DFT results

Within PET-OMat-S (machine-learned potential), Ca4NAsTe in Cmcm, #63 is found to have an average volume per atom of 25.0 Å3/atom.